Simulation summary

half-Heusler MgNiSb [F-43m] / r2SCAN / lattice parameter a 6.0334 Å [measured: a = 6.048 Å (cubic fluorite-like)]
amorphous Ga-Zn oxide (Ga:Zn = 2:1), Ga atom (bonded to 4 O; 3.91 Å from the defect) at interstitial H (charge -1; as H on metal; nearest metals Ga at 1.6 Å, Ga at 2.1 Å, Ga at 2.9 Å, Zn at 3.1 Å and Zn at 3.2 Å) / HSE06 on r2SCAN geometries (remark: such values missed their lab check; a learned potential made the glass; usually not the lowest form at this charge; includes a lasting rearrangement of the glass; the sign means little, as η is near 1) / ⁷¹Ga quadrupolar coupling constant C_Q 9.5 MHz